First-principles data

AlSi$_2$As (space group R3m, no. 160), temperature: 300 / PET-OMAD, anharmonic (SCPH), static frequency at 300 K, on a structure that the potential relaxed and DFT didn't / static frequency of the lowest Γ-point optical phonon at 300 K from SCPH with a machine-learned potential 77 cm^-1
BeTi$_3$B$_5$ (space group Amm2, no. 38), temperature: 300 / PET-OMAD, anharmonic (SCPH), static frequency at 300 K, on a structure that the potential relaxed and DFT didn't / static frequency of the lowest Γ-point optical phonon at 300 K from SCPH with a machine-learned potential 249 cm^-1
cubic ZrBaO$_3$ (space group Pm-3m, no. 221), temperature: 300 / PET-MAD, anharmonic (SCPH), static frequency at 300 K, on a structure that the potential relaxed and DFT didn't / static frequency of the lowest Γ-point optical phonon at 300 K from SCPH with a machine-learned potential 114 cm^-1
Zn$_2$RbSb$_2$ (space group I4/mmm, no. 139), temperature: 300 / PET-MAD, anharmonic (SCPH), static frequency at 300 K, on a structure that the potential relaxed and DFT didn't / static frequency of the lowest Γ-point optical phonon at 300 K from SCPH with a machine-learned potential 58 cm^-1
IrNaSe$_2$ (space group Fd-3m, no. 227), temperature: 300 / PET-OMAD, anharmonic (SCPH), static frequency at 300 K, on a structure that the potential relaxed and DFT didn't / static frequency of the lowest Γ-point optical phonon at 300 K from SCPH with a machine-learned potential 49 cm^-1
Ta$_2$Ti$_2$SrBa$_2$KO$_{12}$ (space group P-4m2, no. 115), temperature: 300 / PET-MAD, anharmonic (SCPH), static frequency at 300 K, on a structure that the potential relaxed and DFT didn't / static frequency of the lowest Γ-point optical phonon at 300 K from SCPH with a machine-learned potential 100 cm^-1
InI$_3$ (space group P-3, no. 147), temperature: 300 / PET-MAD, anharmonic (SCPH), static frequency at 300 K, on a structure that the potential relaxed and DFT didn't / static frequency of the lowest Γ-point optical phonon at 300 K from SCPH with a machine-learned potential 18 cm^-1